Calculated properties

RPA+rSE@PBEsol//r2SCAN+rVV10 gives RuCp2 adsorbed on amorphous SiO2 with 4.1 OH per nm² (coverage 0.69 per nm², intact) (remark: not checked against measurements; one small patch, and a learned potential made the glass; the surface is metastable, as it has a lower form) an adsorption energy (negative if bound) of -0.93 eV.
optB88-vdW//rev-vdW-DF2 gives O₂(ads) on Si-terminated t-MoSi₂(112) (O precoverage = 12.1 nm⁻²) (1.24 nm² cell) (remark: the same calculation in rev-vdW-DF2 missed its lab check on clean surfaces; the surface itself rearranges; it may split as it lands; the layer has a lower arrangement that the search missed; may include a further rebuilding of the surface) an adsorption energy E_ads (negative = bound) of -3.19 eV.
rev-vdW-DF2//r2SCAN+rVV10 predicts that hexafluoroacetylacetone (enol) adsorbed on Si(100)-(2×1), with one OH and one H on each dimer, and every OH on the same side of the row (coverage 0.85 per nm², intact) (remark: not checked against measurements; at best metastable, as a reacted form is lower in r2SCAN+rVV10) has an adsorption energy (negative if bound) of -0.58 eV.
optB88-vdW//rev-vdW-DF2 predicts that adsorbed HF on Cu(111) (remark: the same calculation in rev-vdW-DF2 missed its lab check) has an adsorption energy E_ads (negative = bound) of -0.17 eV.